r²SCAN+D4 run on BiSbSe2I2 (space group Pmn21), ε_biax = -2.25% in the (010) plane finished: calculated minimum direct energy gap = 1.687 eV
GW (G₀W₀@PBE) run on ScAl3O6 (space group P-3m1), biaxially strained by -3% in the (0001) plane, cell otherwise fixed finished: calculated minimum direct energy gap = 7.226 eV